First-principles data

| Compound | Symmetry | System | Method | Remark | Result |
|---|---|---|---|---|---|
| NiSi | Pnma | S migration by the interstitial mechanism, at rest S takes a site of Ni and pushes that atom out, at the highest saddle for diffusion within the (100) plane, S next to 4 Si and 3 Ni, host Ni displaced off the lattice sites | r2SCAN meta-GGA | - | minimum S-Si distance 2.09 angstrom; minimum S-Ni distance 2.15 angstrom; distance from S to the nearest ideal Ni lattice site (vacant) 1.08 angstrom |
| interstitial O near the interface of HfO2 on GaN(0001) | - | 3.3 Å into the GaN from interface 1, the Ga face, (0001), of GaN against HfO2, bonded to 4 Ga at charge +2, bonded to 2 Ga + 1 N at charge 0, Fermi level at the VBM of GaN, against O2 molecules | r2SCAN meta-GGA | one site in one model; not checked against measurements | formation energy, charge state 0 1.61 eV |
| o-HfO2 | No. 29 | La(Hf) defect, charge 0, spin 1/2, about C1 symmetry, nucleus: O with 1 O at 2.08 Å, 2 Hf at 2.09 to 2.10 Å and 1 La at 2.32 Å, with the most spin | HSE06 hybrid DFT | a lower, rearranged state exists; the electron may be partly the host's own | ¹⁷O A-tensor eigenvalue of smallest magnitude 28.7 MHz; intermediate-magnitude principal value of the ¹⁷O hyperfine tensor 29.7 MHz; ¹⁷O HFC principal value A_ii (greatest in magnitude) -232 MHz; core contribution to the ¹⁷O Fermi contact term 74.7 MHz |
| Al(N(CH3)2)3Cl on Al-terminated D0_23 ZrAl3(110) | - | - | rev-vdW-DF2 | - | shortest Al(adsorbate)–Al(surface) bond length 3.04 angstrom; shortest interfacial N–Al bond, adsorbate N to surface Al 2.03 angstrom; longest Al-N bond length in the adsorbate 2.05 angstrom; longest C-N bond length in the adsorbate 1.50 angstrom; Al–Cl bond length in the adsorbate 2.20 angstrom |
| an extra Ru atom in amorphous TeO2 | - | charge +2, Fermi level at mid-gap, mean over cells' lowest sites | r2SCAN meta-GGA | not checked against measurements; a learned potential made the glass | E_sol vs. bulk Ru 1.45 eV; solution energy referenced to the isolated Ru atom -4.82 eV |
| Si | - | Te(Si)-Se(Si), charge +1, spin 1/2, about C3v symmetry, nucleus: Si with 3 Si at 2.33 to 2.34 Å and 1 Se at 2.41 Å, with the most spin, mean of 3 alike | r²SCAN on HSE06 geometries | probably depends on the cell's size; sensitive to the k-mesh | N↑ − N↓ in the atom's Voronoi cell 0.099 electrons |
| loss of one N atom from adsorbed N2O to the Ru(0001) surface, leaving NO* and N*, at an oxygen precoverage of 9.8 atoms per nm² | - | supercell area of 1.02 nm² | r²SCAN+rVV10//rev-vdW-DF2 | not checked against measurements | reaction energy for separately adsorbed reactants and products -0.97 eV |
| InAlP2:Si (P-4m2, [Si] = 3.4×10²⁰ cm⁻³, 3.12% of Al sites) | - | ordered alloy, periodically repeated neutral dopants, lattice constants fixed at the undoped r2SCAN values, no SOC | r2SCAN meta-GGA | the same calculation in HSE06 missed its lab check | calculated shift in band-gap energy when the undoped host is given as many electrons, balanced by a uniform positive background charge -0.005 eV |
| amorphous Ga-Zn mixed oxide with a molar Ga-to-Zn ratio of 5:1 | - | Ga atom (bonded to 4 O at 1.83 to 1.91 Å), pristine structure from quench run 6 | LAK on r²SCAN geometries | such values missed their lab check; a learned potential made the glass | ⁷¹Ga C_Q -18.8 MHz |
| Ti2AlC | P63/mmc | Pd migration by the vacancy mechanism, on Al's site, paired with a vacancy of Al | RPBE on r²SCAN geometries | not checked against measurements | E_b(solute–vacancy), with E_b > 0 for attraction 0.16 eV |
| tetragonal ordered In0.5Al0.5P | No. 115 | B(Al) defect | r²SCAN with HSE06 band edges | - | sole stable charge state 0.00 e |
| hexagonal MoC | No. 187 | vacancy-mediated Ga diffusion, substituting for C, as a complex with a vacant C site | r2SCAN meta-GGA | not checked against measurements | E_b(solute–vacancy), with E_b > 0 for attraction 0.33 eV |
| amorphous Ga-Zn mixed oxide with a molar Ga-to-Zn ratio of 1:1 | - | 90 O atoms, pristine structure from quench run 5 | r2SCAN meta-GGA | not checked against measurements; a learned potential made the glass | rms deviation of per-atom initial-state O 1s shifts from their mean 0.36 eV; initial-state min(E_B) − ⟨E_B⟩ for O 1s -0.73 eV; highest initial-state O 1s core-level shift (CLS) with respect to the atoms' mean binding energy 1.25 eV |
| CH3C(CH)CH on the Al/Cu-terminated (101) facet of the θ phase of CuAl2 | - | - | rev-vdW-DF2 | this method missed its lab check; the surface itself rearranges | formation energy ΔE_f with respect to gaseous CH4 and H2 4.07 eV |
| the gas-phase dissociative ionization e⁻ + SeH(NiPr2) → SeH + NiPr2⁺ (rearranged) + 2 e⁻ | - | - | PBE0-D3(BJ)//ωB97X-D3(BJ) | not checked against measurements | thermochemical onset at 0 K 6.53 eV |
| the reaction Mo(C6H6)* → Mo(cyclo[CCHCHCHCHCH])* + H* on Si-terminated Mo3Si(110) precovered with 17.7 Si per nm² | - | 1.35 nm² cell | harmonic transition-state theory on r²SCAN+rVV10//rev-vdW-DF2 | the same calculation in rev-vdW-DF2 missed its lab check on clean surfaces' barriers; the surface itself rearranges; the layer rearranges into a lower form than its reference; the barrier may be far too high, as the path may not begin at the reactant's lowest pose; the search may have missed a lower arrangement of the layer; the barrier may be too low, as DFT didn't follow the whole path | log10 of the reverse reaction rate per site in s⁻¹ at unit coverages and 300 °C -4.3 |
| alpha-cristobalite SiO2 (101) surface carrying 4.9 × 10¹⁴ single silanols/cm² | - | band of the antisymmetric deformation of CH3 bonded to Si (6 modes per cell) at the reacting site before the step O-SiMe3* + ZrCl4 → O-ZrCl3* + SiMe3Cl (earlier: SiMe3(NMe2) binds at O-H and loses NMe2 as HNMe2), 1.6 nm² surface cell | r²SCAN+rVV10 | such values missed their lab check in r2SCAN+rVV10 | harmonic band position averaged over modes with intensities as weights 1455 1/cm; harmonic frequency ω of the deuterated analog (D for H) 1049 1/cm |
| cubic AlP | No. 216 | under uniaxial tension along [111], all other stress components relaxed | r2SCAN meta-GGA | - | lateral strain normal to both the tensile axis and [1-10] at 1% elongation -0.2 %; lateral strain normal to both the tensile axis and [1-10] at 2.5% elongation -0.5 %; lateral strain normal to both the tensile axis and [1-10] at 5% elongation -0.9 %; lateral strain normal to both the tensile axis and [1-10] at 7.5% elongation -1.3 %; lateral strain normal to both the tensile axis and [1-10] at 10% elongation -1.5 %; lateral strain normal to both the tensile axis and [1-10] at 12.5% elongation -1.7 % |
| amorphous Ga-Zn mixed oxide with a molar Ga-to-Zn ratio of 1:2 | - | O atom (neighbours Ga at 1.89 Å (which has 4 O), Zn at 1.99 Å (4 O), Zn at 2.00 Å (4 O), Zn at 2.05 Å (4 O); 3.89 Å from the defect) at an O vacancy holding one H (charge +1; as H on metal; the missing O was bonded to 1 Ga and 3 Zn; nearest metals Ga at 1.8 Å, Zn at 2.3 Å, Zn at 2.4 Å, Zn at 2.5 Å and Zn at 3.6 Å) | r2SCAN meta-GGA | such values missed their lab check; a learned potential made the glass | nuclear quadrupole coupling constant C_Q of ¹⁷O -2.09 MHz; asymmetry η_Q of the quadrupole coupling tensor 0.07 |
| perovskite CaTiO3:Nd,Al (2 Nd_Ca + 2 Al_Ti per 8 f.u.) | - | single SQS, zero stress, space group Pm, pseudocubic axes a ≤ b ≤ c | r²SCAN+rVV10 | not checked against measurements; the perovskite cell's tilts and polarity may come from its cation order; includes local shifts around the defects | mean polar displacement Δ_Ti along a 0.000 angstrom; site-averaged Ti polar displacement δ_b 0.019 angstrom; avg. Ti polar shift ∥ c 0.007 angstrom |
| Ge(100)-2×1 saturated with one SH and one H per dimer (SH groups aligned on one side of the row) | - | band of the skeletal bend at Mo bonded to Cl, two O and S (one mode per cell) at the reacting site after the step S-H* + MoO2Cl2 → S-MoO2Cl* + HCl, 1.3 nm² surface cell | GGA-PBEsol | not checked against measurements; the product may have lower forms; rough, from few k-points | in-plane IR intensity per cell (x + y) 1.2 km/mol |
| antipolar Pbca phase of ZrO2 with uncompensated oxygen vacancies at 3.12% of the oxygen sites | - | Zr32O62 supercell in its lowest-energy orientation, clamped to the +2% biaxially strained (111) plane of the polar phase | GGA-PBEsol | not checked against measurements | minimum pseudocubic lattice parameter 5.077 angstrom; b_pc (a_pc ≤ b_pc ≤ c_pc) 5.089 angstrom; max(a_pc, b_pc, c_pc) 5.294 angstrom |
| reaction chd* → cyclo[CH2CHCHCHCHCH]* + H* on Ir(111) precovered with 6.8 Cl per nm² | - | 1.03 nm² cell, chd: 1,3-cyclohexadiene | harmonic transition-state theory on rev-vdW-DF2 | this method missed its lab check on clean surfaces' barriers; the barrier may be too high, as the path starts above the reactants' lowest state; the layer rearranges into a higher form than its reference, and a lower one may exist; any barrier to entering the layer is left out; may be too fast, as any rise to the separated fragments isn't counted | log10 of the unblocked reaction probability per gas-surface encounter at 300 °C (no blocking by the layer) -0.2 |
| 4H-SiC | - | Si(C)-Mg(Si), h site of Si, k site of C, net magnetization 1 μB in the +1 charge state and 0 μB in the 0 charge state, 0 charge state in a metastable structure | DD-r²SCAN | it has rearranged away from the named sites; one charge is never the lowest (negative U); such barriers missed their lab check, and real ones can be far lower | classical electron-capture energy barrier from the crossing of the configuration-coordinate curves, initial charge +1 1.83 eV; Marcus electron-capture barrier, q = +1 1.42 eV |
| SiCl4* → SiCl3* + Cl* on Ru/Si-terminated RuSi(110) (CsCl-type) with 14.4 Si per nm² already adsorbed | - | supercell area of 0.97 nm² | harmonic transition-state theory on RPBE//rev-vdW-DF2 | DFT didn't follow the whole path; the reactant is unbound in this method, so this means little | log10 of the rate constant of the forward reaction in s⁻¹ at 200 °C 0.4; log10 of the rate constant of the forward reaction in s⁻¹ at 300 °C 2.5; log10 of the rate constant of the forward reaction in s⁻¹ at 400 °C 4.0 |
| tetragonal WSi2 | No. 139 | Ga diffusing interstitially | PBEsol on r²SCAN geometries | not checked against measurements; may not be converged with the cell's size; a lower, disordered structure isn't counted | dissolution energy of Ga at the rate-limiting saddle point (reference: bulk gallium) 6.81 eV |
| F diffusion along the coincidence interface of Ir(111) with Ti-terminated TiN(111) | - | matched at 16:13 surface cells, rotated by 13.9°, TiN strained by 0.8% and 0.8% | RPBE | the same calculation in r2SCAN missed its lab check; an idealized interface; metastable, as the host can rebuild around the defect | segregation energy from the Ir lattice interior, most stable bulk site as reference (negative = stable segregation) -2.69 eV |
| reaction SiH2Cl2* → SiHCl2* + H* on Si-terminated IrSi(011) (axes b < a < c) precovered with 2.5 CH2CHCH2 per nm² | - | supercell area of 1.57 nm² | RPBE//rev-vdW-DF2 | - | activation barrier for the back reaction starting from separately adsorbed products 2.00 eV; E_a,app (from the gas-phase reactant) 1.61 eV; difference in gas-referenced transition-state energy between the covered and clean surfaces (covered − clean) 1.24 eV |
| GaAs(100)-(2×2), ending in As dimers with one H each | - | surface As atom (bonded to 2 Ga and As; 0.2 Å below the adsorbate-free surface's top heavy atom) beside reacted SiMe3(NMe2) (turned into C5H16NSi (with H from the slab, with no bond to the surface)), coverage = 0.78/nm2 | r²SCAN on r²SCAN+rVV10 geometries | other products may be lower | As Bader charge (ground state) -0.58 e; final-state Bader charge of As, including the core-hole charge -0.65 e |
| Al | Fm-3m | Ga migration by the vacancy mechanism, on Al's site, paired with a vacancy of Al | r2SCAN meta-GGA | - | μ(Ga) in the lowest-energy state 0 μB; relaxation volume Ω_rel of the lowest-energy state -3.5 Å³; nearest gallium-aluminum separation in the lowest-energy state 2.79 angstrom |
| a-In–Ga–Zn–O with cation ratio In:Ga:Zn = 10:1:1 | - | O atom (bonded to 3 In and 1 Ga; 2.79 Å from the defect) at an O vacancy with one H 2.6 Å away (charge -1; as H on metal; the missing O was bonded to 3 In; the metals nearest to the vacant site are In at 1.9 Å, In at 2.2 Å, In at 2.3 Å, In at 2.9 Å and Zn at 3.2 Å) | r2SCAN meta-GGA | not checked against measurements; a learned potential made the glass; it may ionize in a larger cell; metals trap two of the electrons, and in HSE06 such forms are almost never as stable as charge +1; without the cell's charged background, about 0.2 eV higher per unit of positive charge; with the core hole its sign may differ | ΔE_B(O 1s, initial state) with respect to the pristine-film O average -0.06 eV; initial-state chemical shift of the O 1s XPS binding energy from the same atom's defect-free value -0.23 eV |
| Al substituting for Hf at the 180° domain wall on (010) in ferroelectric orthorhombic (Pca2_1) HfO2 | - | tetragonal pattern kept, polar layers in register, -2% biaxial strain across the polar axis, charge -1, defect at (0, 0, 0) of the non-polar parent cell, one defect per 52 Å² of wall | LDA on r²SCAN+rVV10 geometries | not checked against measurements; the wall slides freely from some places; the wall is held partway through a step, so it depends on the defects' spacing; uncorrected for its images' field, which can attract the wall | energy of attraction between the defect and the domain wall (negative if they repel) 0.309 eV |